Calculated properties

r²SCAN predicts that a neutral Ga vacancy (next to 4 Sb) in In2Ga3As3Sb2 [I-4m2] (30-atom cell) has an average outward breathing displacement of the defect's nearest neighbours of -0.314 Å and a largest displacement magnitude among host-lattice atoms of 0.316 Å.
PBEsol predicts that a neutral missing Y atom ($\mathrm{V_{Y}}$) in YFeB [No. 129] (24-atom cell) has a density of states within about 0.4 eV of the Fermi energy of 0.962 states/eV per atom, a spin polarisation near the Fermi level of -20.89 %, a net spin magnetic moment per cell of 4.727 μ_B and a highest spin moment of any atom of 0.754 μ_B.
r2SCAN+D3(BJ)-ATM gives a neutral native Br interstitial ($\mathrm{Br_{i}}$) in Rb$_2$TiBr$_6$ [No. 225] (36-atom cell) (remark: doubtful) a net spin magnetic moment per cell of 0.000 μ_B and a highest spin moment of any atom of 0.084 μ_B.
r2SCAN+SOC gives Al at the O position ($\mathrm{Al_{O}}$) (site 1 of 3) in gamma-Ti$_3$O$_5$ (1 in 20) (remark: doubtful: the average over energy may be far from the value at the Fermi level itself, and can even change the other way) a density of states within about 0.4 eV of the Fermi energy of 0.495 states/eV per atom.
PBEsol gives Cl at the O position ($\mathrm{Cl_{O}}$) in Sc$_2$AsO [No. 166] (14.3% Cl) a density of states within about 0.4 eV of the Fermi energy of 0.373 states/eV per atom.
PBEsol gives Ti$_2$NbC$_2$N [No. 107] a single-crystal elastic constant C33 of 592.7 GPa, a single-crystal elastic constant C44 of 183.5 GPa, a Hill-averaged Poisson ratio of 0.218, a polycrystalline longitudinal sound velocity of 9.570 km/s, a S-wave velocity of the polycrystalline material of 5.747 km/s and a θ$_D$ from the mean sound velocity of 874.9 K.
PBEsol gives the (010) surface plane of Fe$_5$PtPdNi$_3$ [No. 38] (5.4 Å film) a magnetic moment of 1.76 Bohr magnetons per atom.
MACE-MPA-0 (machine-learned potential) predicts that NaAgGaBO4 [I-4] has an average volume per atom of 11.3 Å³ per atom.
PBEsol gives a neutral missing N atom ($\mathrm{V_{N}}$) in Ta$_5$NbN$_3$ [No. 146] (36-atom cell) a density of states within about 0.4 eV of the Fermi energy of 0.452 states/eV per atom.
HISS gives Sc at the Pt position ($\mathrm{Sc_{Pt}}$) in sudovikovite (PtSe$_2$) (1 in 9) a density of states within about 0.4 eV of the Fermi energy of 0.127 states/eV per atom.
r²SCAN predicts that a neutral missing Ge atom ($\mathrm{V_{Ge}}$) (site 3 of 3) in La$_2$MnAu$_3$Ge$_4$ [No. 115] (30-atom cell) has an average outward breathing displacement of the defect's nearest neighbours of -0.448 Å and a largest displacement magnitude among host-lattice atoms of 2.220 Å.
r2SCAN+D3(BJ) predicts that the (010) surface plane of Cd$_2$HgS$_2$Se [No. 44] (4.2 Å film) has an E$_{vac}$ − E$_{VBM}$ of 5.76 eV.
PBEsol predicts that the (10-10) surface of Ni2Zn2Ge [P-3m1] (10.2 Å film) has a density of states within about 0.2 eV of the Fermi energy of 0.437 states/eV per atom.
LDA predicts that a (100)-oriented film of PdPb$_2$ (about 14 Å thick, with In for the outermost Pb) has a work function φ of 4.21 eV.
HSE06 predicts that the (010) surface plane of Ba$_3$Ag$_5$ [No. 63] (11.6 Å film) (remark: doubtful: it includes the strain energy of another functional's geometry) has a surface formation energy of 0.38 J/m^2.
HSE06 gives the point defect W_Ta in Ba2CoTaO6 [Fm-3m] (1 in 4) a net spin magnetic moment per cell of 11 μ_B and a highest spin moment of any atom of 3.182 μ_B.
r²SCAN predicts that AuAg12Sn3 [Amm2] has a lattice parameter a of 4.814 Å, a length of lattice vector b of 11.94 Å and a cell length c of 10.25 Å.
HSE06 gives the (100) surface of SnSe3 [P21/m] (16.8 Å film) an E$_{vac}$ − E$_{VBM}$ of 4.74 eV.
r²SCAN predicts that the (101) surface plane of Sc$_3$Rh$_2$Al [No. 123] (12.3 Å film) has a surface formation energy of 1.93 J/m^2.
PBEsol gives W at the As position ($\mathrm{W_{As}}$) in enargite Cu$_3$AsS$_4$ (1 in 4) a density of states within about 0.4 eV of the Fermi energy of 0.275 states/eV per atom.
HSE06 predicts that RbC [Pnma] has a theoretical maximum gap around the Fermi energy of 4.878 eV and a theoretical energy of the lowest unoccupied state relative to the highest occupied state of 4.878 eV.
WC predicts that the (100) surface plane of Li$_2$PbGeSe$_4$ [No. 121] (10.3 Å film) has an E$_{vac}$ − E$_{VBM}$ of 5.62 eV.
r2SCAN+SOC gives Hf$_2$IrSi$_2$ [No. 127] a density of states within about 0.2 eV of the Fermi energy of 0.384 states/eV per atom.
LDA gives a neutral C vacancy (site 1 of 5) in TiMo2Si2C5 [P3m1] (40-atom cell, from the pure elements) (remark: doubtful: it includes the strain energy of another functional's geometry) a defect formation enthalpy ΔH$_f$ of 0.85 eV.